Calculated properties

Task: estimate the RPBE//r²SCAN+rVV10 result for the etch step *Ga + *NH2 + HF(g) + H2O(g) → *Ga-F + H2O(g) + NH3(g) (HF turning NH2 into NH3, with H2O as the proton's relay) on (10-10)-oriented GaN with one Ga–NH2 bond per surface Ga and one N–H bond per surface N (0.99 nm² cell) (remark: not checked against measurements).
Answer: total adsorption energy of the two co-adsorbed reactants (negative for exothermic adsorption) -0.76 eV, energy of reaction for infinitely separated reactants and products -0.94 eV, E(separated products) − E(separated reactants) at the best site found -1.08 eV and final-state energy relative to the separated reactants (products still adsorbed) -0.23 eV

Task: estimate the HSE06-D3(BJ)//r²SCAN+rVV10 result for the etch step (*Ge)2(*GeH)Si(OH) + HF(g) + H2O(g) → (*Ge)(*GeH)SiF(OH) + *GeH + H2O(g) (HF breaking the Si-Ge back bond, with H2O as the proton's relay) on (100) surface of Si0.5Ge0.5 whose dimers each carry OH on silicon and H on germanium, on alternate sides of the row (at the Si that starts bonded to O at 1.66, Ge at 2.39, Ge at 2.39 and Ge at 2.46 Å, whose 2.39 Å bond breaks, 1.22 nm² cell) (remark: not checked against measurements; one random arrangement of the alloy).
Answer: total adsorption energy of the two co-adsorbed reactants (negative for exothermic adsorption) -1.18 eV, energy of reaction for infinitely separated reactants and products -0.50 eV, E(separated products) − E(separated reactants) at the best site found -0.66 eV and final-state energy relative to the separated reactants (products still adsorbed) -1.06 eV

Task: estimate the RPBE//r²SCAN+rVV10 result for the etch step (*N)SiF3 + HF(g) + H2O(g) → *NH + H2O(g) + SiF4(g) (HF breaking the last Si-N back bond, with H2O as the proton's relay; once the site has reacted with 2 HF; the site also has a dative bond) on (0001) surface of β-Si3N4 with 6.0 NH2 nm⁻² and 6.0 NH nm⁻² (1.50 nm² cell) (remark: not checked against measurements; a proton is already shared or passed in the adsorbed state; the reference surface relaxed to a lower form).
Answer: total adsorption energy of both molecules before reaction, negative if bound -0.43 eV

Task: estimate the ωB97M-V//r²SCAN+rVV10 with a CCSD(T) cluster correction result for the etch step (*O)SiF3 + HCl(g) + H2O(g) → *OH + H2O(g) + SiClF3(g) (HCl breaking the last Si-O back bond, with H2O as the proton's relay; once the site has reacted with 2 HF) on OH-covered amorphous SiO2 (4.1 nm⁻²) (at a site where one Si atom starts bonded to F at 1.56, F at 1.57, F at 1.57, O at 1.60 Å, 1.45 nm² cell) (remark: not checked against measurements; a proton is already shared or passed in the adsorbed state; one patch of a glass that a learned potential made; one site of one small amorphous model; the surface is metastable, as it has a lower form).
Answer: total adsorption energy of both molecules before reaction, negative if bound -0.80 eV

Q: What does HSE06-D3(BJ)//r²SCAN+rVV10 with a ωB97M-V cluster correction give for the etch step (*Ge)(*GeH)2GeF + HF(g) + NH3(g) → (*GeH)2GeF2 + *GeH + NH3(g) (HF breaking the Ge-Ge back bond, with NH3 as the proton's relay) on slab of Ge(110) whose top-layer atoms are each capped with one H (1.36 nm² cell) (remark: not checked against measurements)?
A: The total adsorption energy of the two co-adsorbed reactants (negative for exothermic adsorption) is -0.94 eV, the energy of reaction for infinitely separated reactants and products is -0.01 eV, the final-state energy relative to the separated reactants (products still adsorbed) is -0.28 eV and the desorption energy of the gas-phase product is 0.26 eV.

Task: estimate the r²SCAN+rVV10 result for the etch step (*NH)2(*O)SiF + HF(g) + HF(g) → (*NH)(*O)SiF2 + *NH2 + HF(g) (HF breaking the Si-N back bond, with a second HF as the proton's relay) on amorphous Si2N2O surface with 1.7 NH2/nm², 3.4 OH/nm² and 3.4 NH/nm² (at the Si that starts bonded to F at 1.59, O at 1.64, N at 1.69 and N at 1.71 Å, whose 1.71 Å bond breaks, 1.18 nm² cell) (remark: not checked against measurements; a proton is already shared or passed in the adsorbed state; one patch of a glass that a learned potential made; one site of one small amorphous model; the surface is metastable, as it has a lower form).
Answer: total adsorption energy of the two co-adsorbed reactants (negative for exothermic adsorption) -1.73 eV